{"compound": "ordered Ta0.2Nb0.8", "space_group": "I4/m", "method": "r2SCAN+D3(BJ)-ATM", "volume [Å³ per atom]": 17.8}
{"compound": "Sr-Sc-Zn compound SrSc4Zn5", "space_group": "P4/mmm", "method": "SevenNet-0 (machine-learned potential)", "volume [Å³ per atom]": 20.9}
{"compound": "Cs2PbCl2Br2", "space_group": "I4/mmm", "method": "HSE06", "volume [Å³ per atom]": 42.2}
{"compound": "Co-Cu-Al compound CoCu2Al8", "space_group": "C2/m", "method": "r²SCAN", "volume [Å³ per atom]": 14.7}